DFT results

With r2SCAN meta-GGA, we obtain for Mg3AsN (P4/mbm, tetragonal) an electronic dielectric constant of 8.57, a lattice contribution to the static dielectric constant of 20.7, a refractive index n of 2.93, a refractive index anisotropy (Δn) of 0.011, a reflectivity below the band gap of 0.241 and an α_e of 12.7 Å³ per formula unit.